Within r²SCAN, ScIn3S6 (#155) (ordered R32 structure with 38% unlike-atom pairs) is found to have a formation energy per atom of -1.09 eV atom⁻¹.

HfTi2Cr2N5 (#160) (ordered R3m structure with 20% unlike-atom pairs) was studied in GGA-PBEsol, where its average volume per atom equals 9.4 Å^3/atom.